With r2SCAN+rVV10, we obtain for Pb3Sb8 [R-3m] an avg. imaginary dielectric constant from band-to-band transitions (800–2500 nm) of 77.8, an average 700–1350 nm optical absorption per particle volume for a small spherical nanoparticle in water of 1.9 μm² per μm³ and an average 400–700 nm optical absorption per particle volume for a small spherical nanoparticle in water of 7.0 μm² per μm³.